Simulation summary

When V_O with 2 added F near the a-HfO2/a-SiO2 interface (2.7 angstroms inside the HfO2 (amorphous) from interface 1) is calculated with HSE (remark: one site in one model; includes a wider rearrangement of the stack; a lower structure may be missing; not checked against measurements), the ΔE_pass relative to F2 molecules, E_F at mid-gap of a-HfO2 (negative = exothermic) is -7.55 eV and the passivation energy from 2 HF with H2 as by-product, negative when exothermic, Fermi level mid-gap in amorphous HfO2 is -1.74 eV. When Au on Si's site next to Se on Si's site in diamond cubic Si [Fd-3m] (net spin 1 μB at charge 0 and 0 μB at charge -1) is calculated with DD-r2SCAN, the (0/-) CTL above the VBM is 0.98 eV and the (0/-) CTL below the CBM is 0.17 eV.